- MgZn<sub>3</sub>Se<sub>2</sub>Te<sub>2</sub> (Cm): PBEsol (remark: doubtful) static ε<sub>r</sub> 10.1
- Al<sub>3</sub>Ga<sub>2</sub>P<sub>3</sub>Se<sub>3</sub> (Pmm2): PBEsol (remark: doubtful) static ε<sub>r</sub> 10.8